At the r2SCAN meta-GGA level, Nb3Sb7 [No. 229] shows a formation energy of -0.08 eV per atom.

According to HSE06 hybrid DFT, CsYW2O8 [No. 164] has a calculated band gap of 6.28 eV.

At the DFT (PBE) level, BaSrSb2As [No. 69] shows a density of 5.41 g/cm³, a cohesive energy of 3.20 eV/atom and a states at Fermi level of 0.31 per eV per atom.

At the r2SCAN meta-GGA level, ZrIn4 [No. 65] shows a density of 7.86 g/cm³, a cohesive energy of 3.24 eV/atom and a states at Fermi level of 0.57 per eV per atom.